ordered Hf$_{0.5}$Ti$_{0.5}$Ir$_3$ [Fm$\bar{3}$m] was studied in AM05 (remark: doubtful: it includes the strain energy of another functional's geometry), where its enthalpy of mixing ΔH$_{mix}$ from the Pm$\bar{3}$m end members TiIr$_3$ and HfIr$_3$ equals 17.53 meV/atom.